First-principles data

CHGNet 0.3.0 (machine-learned potential) gives orthorhombic MoWO₆ (space group Amm2) (-1% (001) biaxial strain) a lowest optical phonon at the zone centre (negative if imaginary) of 35.80 cm⁻¹.

PET-OMat-S (machine-learned potential) gives a 2D form of Pt₃Te₂ (biaxial in-plane strain ε = +1%) (remark: without LO-TO splitting) a highest zone-center phonon of 192 cm⁻¹.

r2SCAN predicts that Li6O2ClBr (space group P4/mmm) (-2% biaxial strain in the (001) plane) has a calculated band gap of 5.20 eV.

LDA gives cubic silicon tetrabromide (space group P4̄3m) a calculated band gap of 2.93 eV.